Relaxed structures from a DFT study of Tc on Ga's site in InGaAs2 (P-4m2); In and Ga in alternate (001) planes (the real alloy is mostly random)

They can include metastable forms, forms that only their symmetry keeps from distorting, and reference structures, such as a clean host or a free molecule. Many lattices were held, and may come from another functional. Learned potentials proposed many of the starting structures, and made any amorphous part.

A supercell with the defect (108 As, 53 Ga, 54 In and 1 Tc atoms), relaxed in r2SCAN:
216
Lattice="12.459 -12.459 0 12.459 12.459 0 0 0 17.7673" pbc="T T T"
In 8.306 -8.303 0.002
In 12.464 -8.307 0.008
In 16.607 -8.308 0.008
In 4.152 -4.151 -0.001
In 8.306 -4.151 0
In 12.46 -4.152 -0.001
In 16.611 -4.152 0
In 0.004 0.004 0.007
In 4.149 0.004 0.007
In 8.305 0.001 0.002
In 12.459 0.001 0.001
In 16.612 0.001 0.001
In 20.766 0.001 0.002
In 8.306 4.156 0.002
In 12.459 4.155 0.001
In 16.612 4.155 0.001
In 8.306 8.308 0
In 12.46 8.308 -0.002
As 12.522 -10.381 1.647
As 8.306 -6.226 1.608
As 12.458 -6.226 1.609
As 16.613 -6.226 1.609
As 4.154 -2.078 1.609
As 8.306 -2.076 1.609
As 12.458 -2.076 1.608
As 16.612 -2.076 1.608
As 20.765 -2.076 1.609
As 4.089 2.078 1.648
As 8.297 2.079 1.608
As 12.455 2.078 1.609
As 16.615 2.078 1.609
As 20.774 2.079 1.608
As 8.306 6.233 1.608
As 12.458 6.232 1.607
As 16.613 6.232 1.607
As 12.458 10.381 1.608
Ga 10.393 -10.386 2.963
Ga 10.383 -6.233 2.961
Ga 14.535 -6.247 2.961
Ga 2.077 -2.069 2.962
Ga 6.229 -2.08 2.961
Ga 10.382 -2.081 2.961
Ga 14.535 -2.087 2.959
Ga 18.689 -2.081 2.961
Tc 2.076 2.067 2.954
Ga 6.218 2.073 2.963
Ga 10.377 2.072 2.964
Ga 14.535 2.072 2.962
Ga 18.694 2.072 2.964
Ga 6.23 6.226 2.961
Ga 10.382 6.226 2.961
Ga 14.536 6.231 2.959
Ga 18.689 6.226 2.961
Ga 10.383 10.379 2.961
As 14.536 -8.381 4.269
As 10.38 -8.308 4.315
As 6.23 -4.156 4.315
As 10.382 -4.156 4.315
As 14.535 -4.166 4.314
As 18.689 -4.156 4.315
As 6.232 -0.004 4.314
As 10.381 -0.003 4.315
As 14.535 -0.007 4.313
As 18.689 -0.003 4.315
As 22.839 -0.004 4.314
As 2.077 0.063 4.274
As 6.232 4.151 4.315
As 10.381 4.15 4.315
As 14.535 4.152 4.313
As 18.689 4.15 4.315
As 10.382 8.303 4.315
As 14.536 8.31 4.315
In 12.463 -12.451 5.914
In 8.306 -8.304 5.925
In 12.464 -8.311 5.912
In 4.154 -4.151 5.92
In 8.306 -4.151 5.922
In 12.46 -4.153 5.921
In 16.611 -4.153 5.921
In 4.149 0.008 5.914
In 8.305 0.002 5.924
In 12.459 0.001 5.922
In 16.611 0.001 5.922
In 20.765 0.002 5.924
In 4.148 4.148 5.913
In 8.306 4.155 5.925
In 12.459 4.155 5.922
In 16.611 4.155 5.922
In 8.306 8.308 5.922
In 12.459 8.308 5.92
As 12.458 -10.38 7.531
As 8.306 -6.227 7.531
As 12.464 -6.232 7.524
As 16.607 -6.232 7.524
As 4.149 -2.072 7.525
As 8.306 -2.075 7.531
As 12.459 -2.076 7.53
As 16.612 -2.076 7.53
As 20.765 -2.075 7.53
As 4.154 2.079 7.531
As 8.306 2.078 7.531
As 12.459 2.078 7.53
As 16.612 2.078 7.53
As 20.765 2.078 7.531
As 8.306 6.232 7.531
As 12.459 6.232 7.529
As 16.612 6.232 7.529
As 12.463 10.387 7.525
Ga 6.23 -6.232 8.883
Ga 10.385 -6.236 8.88
Ga 14.535 -6.236 8.882
Ga 2.076 -2.078 8.883
Ga 6.229 -2.075 8.88
Ga 10.383 -2.081 8.884
Ga 14.536 -2.081 8.883
Ga 18.688 -2.081 8.884
Ga 2.076 2.072 8.88
Ga 6.229 2.074 8.883
Ga 10.382 2.073 8.884
Ga 14.535 2.072 8.884
Ga 18.688 2.073 8.884
Ga 22.841 2.074 8.883
Ga 6.227 6.222 8.88
Ga 10.382 6.227 8.883
Ga 14.536 6.226 8.883
Ga 10.383 10.384 8.88
As 10.383 -8.309 10.238
As 14.535 -8.31 10.237
As 6.227 -4.153 10.236
As 10.382 -4.158 10.236
As 14.536 -4.158 10.236
As 18.689 -4.158 10.236
As 2.076 -0.002 10.237
As 6.229 -0.002 10.238
As 10.382 -0.003 10.238
As 14.535 -0.004 10.237
As 18.688 -0.004 10.238
As 22.842 -0.002 10.238
As 6.229 4.15 10.238
As 10.383 4.151 10.238
As 14.535 4.15 10.237
As 18.688 4.151 10.238
As 10.385 8.306 10.236
As 14.536 8.304 10.237
In 8.307 -8.305 11.845
In 12.46 -8.305 11.845
In 4.153 -4.151 11.845
In 8.305 -4.153 11.844
In 12.459 -4.151 11.844
In 16.612 -4.152 11.844
In 0.001 0.002 11.845
In 4.152 0.002 11.845
In 8.306 0.001 11.846
In 12.459 0.001 11.845
In 16.612 0.001 11.845
In 20.765 0.001 11.846
In 4.152 4.154 11.845
In 8.305 4.154 11.845
In 12.459 4.154 11.845
In 16.612 4.154 11.845
In 8.307 8.306 11.844
In 12.459 8.308 11.845
As 12.46 -10.381 13.453
As 8.309 -6.23 13.455
As 12.46 -6.228 13.452
As 16.611 -6.228 13.452
As 4.152 -2.074 13.453
As 8.304 -2.076 13.454
As 12.458 -2.075 13.453
As 16.613 -2.075 13.453
As 20.767 -2.076 13.454
As 4.152 2.078 13.453
As 8.305 2.078 13.455
As 12.459 2.078 13.453
As 16.612 2.078 13.454
As 20.766 2.078 13.455
As 8.303 6.229 13.455
As 12.458 6.231 13.453
As 16.612 6.231 13.453
As 12.46 10.384 13.453
Ga 10.385 -10.386 14.807
Ga 6.23 -6.233 14.806
Ga 10.388 -6.233 14.809
Ga 14.535 -6.233 14.806
Ga 6.226 -2.079 14.808
Ga 10.382 -2.08 14.806
Ga 14.535 -2.081 14.806
Ga 18.689 -2.08 14.806
Ga 2.076 2.072 14.809
Ga 6.227 2.073 14.807
Ga 10.382 2.073 14.807
Ga 14.535 2.072 14.806
Ga 18.689 2.073 14.807
Ga 6.224 6.226 14.809
Ga 10.382 6.226 14.806
Ga 14.535 6.225 14.806
Ga 10.385 10.38 14.808
Ga 14.535 10.379 14.807
As 10.385 -8.312 16.166
As 14.536 -8.308 16.16
As 6.23 -4.156 16.16
As 10.382 -4.156 16.161
As 14.535 -4.156 16.16
As 18.689 -4.156 16.161
As 2.076 -0.005 16.16
As 6.228 0 16.164
As 10.381 -0.003 16.161
As 14.535 -0.003 16.16
As 18.69 -0.003 16.161
As 22.843 0 16.164
As 6.227 4.147 16.166
As 14.535 4.15 16.16
As 10.382 4.15 16.161
As 18.689 4.15 16.161
As 10.382 8.303 16.16
As 14.535 8.303 16.159
